DFT-PBEsol predicts that substitutional cadmium on the indium site in cubic AlIn$_3$As$_4$ (No. 215) (1-in-12 replacement) has a unit-cell edge length a of 5.978 Å, an average distance from the impurity site to the 4 nearest atoms of 2.610 Å and a volume change per atom of -0.208 %.
DFT (LDA) predicts that orthorhombic TiTaSi$_4$ (No. 22) has an average DOS within approximately ±0.4 eV of the Fermi level of 0.277 states/eV per atom.